First-principles data

Compound; Space group; Case; Functional; Remark; Result
bare Ir(111); -; "Si atom (in Cl2Si; bonded to 2 Cl, and to 3 Ir of the surface) of reacted Si2Cl6 (split into Cl2Si (on Ir), Cl3Si (on Ir) and Cl (on Ir)), coverage 0.98 per nm²"; r2SCAN on r2SCAN+rVV10 geometries; other products may be lower; "Bader charge of Si (ground state) 2.15 e; Bader charge of Si (with the core hole, counting its charge) 1.02 e; adsorbate's gain of Bader electrons with the core hole (which overstates the charge transfer) 1.73"
Co; P63/mmc; cleavage through a sheet of Si on Co sites in the (0001) plane, 4.78 Si per nm² or 1 per 4 primitive cells of the plane, neutral cell, cut between atomic planes 1.98 Å apart, with Si on the relaxed surface after cleaving; PBEsol; -; "Bader charge of Si 0.15 e; shortest Si-Co distance 2.456 Å; height of Si above the outermost host atom 0.05 Å; magnetic moment of Si 0.06 μB"
bare NiAl(110); -; Si atom (bonded to 4 I) of intact adsorbed SiI4, coverage 1.08 per nm²; r2SCAN on r2SCAN+rVV10 geometries; at best metastable, as a reacted form is lower; Bader charge of Si (ground state) 1.58 e
bare CoSi2(111), ending in a Si-Co-Si trilayer; -; "surface Si atom (bonded to 3 Co and Si, and to Cl and Ti of the adsorbate; level with the adsorbate-free surface's top heavy atom) beside reacted TiCl4 (split into Cl3Ti (on Co and Si) and Cl (on Co and Si)), coverage 0.91 per nm²"; r2SCAN on r2SCAN+rVV10 geometries; other products may be lower; "Bader charge of Si (ground state) 0.81 e; Bader charge of Si (with the core hole, counting its charge) -0.12 e"
amorphous SiO₂ with 4.1 OH groups/nm²; -; "surface Si atom (bonded to 3 O, and to C of the adsorbate; 1.2 Å below the adsorbate-free surface's top heavy atom) beside reacted C2H4 (inserted into a surface Si-O bond), adsorption density 0.69 nm⁻²"; r2SCAN on r2SCAN+rVV10 geometries; "one small patch, and a learned potential made the glass; the surface is metastable, as it has a lower form; other products may be lower"; "Bader charge of Si (ground state) 3.12 e; Bader charge of Si (with the core hole, counting its charge) 2.96 e"
4H-SiC; P63mc; interstitial Ta, 4H polytype, charge +1; r2SCAN; -; "Bader charge of Si (mean over 2 atoms 2.5 Å from the defect's centre) 2.67 e; Bader charge of Si (one atom 2.7 Å from the defect's centre) 2.73 e; Bader charge of Si (mean over 2 atoms 3.6 Å from the defect's centre) 2.73 e; Bader charge of C (one atom 3.6 Å from the defect's centre) -2.73 e; Bader charge of C (one atom 3.9 Å from the defect's centre) -2.77 e"
Ag; No. 225; substitutional Si on the Ag site at the (111) intrinsic stacking fault; r2SCAN (VASP); -; "Bader charge of Si (on the site nearest the fault plane) 0.0 e; shortest Si-Ag distance (on the site nearest the fault plane) 2.875 Å; displacement of Si off its site (on the site nearest the fault plane) 0.00 Å; Bader charge of Si (far from the fault) 0.0 e; shortest Si-Ag distance (far from the fault) 2.875 Å; displacement of Si off its site (far from the fault) 0.00 Å"
Si(100)-(2×1), with one H on each dimer atom; -; "surface Si atom (bonded to H and 2 Si, and to F of the adsorbate; 0.1 Å above the adsorbate-free surface's top heavy atom) beside reacted hexafluorobutadiene (split into C4F5 (on Si) and F (on Si)), coverage 0.85 per nm²"; r2SCAN on r2SCAN+rVV10 geometries; other products may be lower; "Bader charge of Si (ground state) 1.43 e; Bader charge of Si (with the core hole, counting its charge) 0.45 e"
zinc-blende SiGe; -; Hᵢ–V_Si complex, an ordered alloy, charge -3, atom: Si with 4 Ge at 2.40 to 2.42 Å, 3.8 Å from the defect; r2SCAN; leaves out electrons in basins with no nucleus; "Bader charge of Si (ground state) 0.32 e; change in the Bader charge of Si (from the perfect crystal) -0.03 e"
pristine (010) facet of Pnma NiSi (smallest lattice constant b); -; "surface Si atom (bonded to 4 Ni and Si, and to C of the adsorbate; 0.2 Å above the adsorbate-free surface's top heavy atom; one of 2 alike) beside reacted GaEt3 (split into C2H5Ga (on Ni) and 2 × C2H5 (on Si)), adsorption density 0.89 nm⁻²"; r2SCAN on r2SCAN+rVV10 geometries; "the thin slab distorts; the surface is metastable, as it has a lower form; other products may be lower"; "Bader charge of Si (ground state) 0.92 e; Bader charge of Si (with the core hole, counting its charge) -0.05 e; range of the initial-state Si 2p3/2 shifts over the like atoms (highest less lowest) 0.11 eV"
clean C54 TiSi₂(001) surface; -; "surface Si atom (bonded to 2 Si and 4 Ti, and to Co of the adsorbate; level with the adsorbate-free surface's top heavy atom; one of 2 alike) beside intact adsorbed CoCp2, adsorption density 0.64 nm⁻²"; r2SCAN on r2SCAN+rVV10 geometries; "the thin slab distorts; the surface is metastable, as it has a lower form; partly dissociated, with a bond stretched by over 18%"; "Bader charge of Si (ground state) -0.20 e; Bader charge of Si (with the core hole, counting its charge) -0.96 e; range of the initial-state Si 2p3/2 shifts over the like atoms (highest less lowest) 0.06 eV"
O(2×2)/Ru(0001) surface with hcp-site O at 1/4 ML coverage; -; "Si atom (in Cl4Si2; bonded to 2 Cl and Si, and to 2 Ru of the surface) of reacted Si2Cl6 (split into Cl4Si2 (on O and Ru) and 2 × Cl (on Ru)), adsorption density 0.99 nm⁻²"; r2SCAN on r2SCAN+rVV10 geometries; other products may be lower; "Bader charge of Si (ground state) 1.55 e; Bader charge of Si (with the core hole, counting its charge) 0.41 e; adsorbate's gain of Bader electrons with the core hole (which overstates the charge transfer) 1.15"
gaseous disilane (Si2H6); -; "Si atom (bonded to 3 H and Si; one of 2 alike), molecule in vacuo"; r2SCAN on r2SCAN+rVV10 geometries; -; "Bader charge of Si (ground state) 1.85 e; Bader charge of Si (with the core hole, counting its charge) 0.89 e"
β-Si₃N₄(0001) (6.0 NH₂/nm², 6.0 NH/nm²); -; "Si atom (in C4H13N2Si; bonded to H and 2 N, and to N of the surface) of the adsorbed product of the step N-H* + SiH(NMe2)3 → N-SiH(NMe2)2* + HNMe2, adsorption density 0.67 nm⁻²"; r2SCAN on r2SCAN+rVV10 geometries; the product may have lower forms; "Bader charge of Si (ground state) 2.99 e; Bader charge of Si (with the core hole, counting its charge) 2.77 e; adsorbate's gain of Bader electrons with the core hole (which overstates the charge transfer) 0.32"
alpha-Al₂O₃; No. 167; Si_Al–Ge_Al complex, charge 0, atom: Si with 6 O at 1.82 Å, part of the defect; r2SCAN; -; Bader charge of Si (ground state) 3.23 e
gaseous chlorosilane (SiH3Cl); -; Si atom (bonded to 3 H and Cl), molecule in vacuo; r2SCAN on r2SCAN+rVV10 geometries; -; "Bader charge of Si (ground state) 2.67 e; Bader charge of Si (with the core hole, counting its charge) 1.93 e"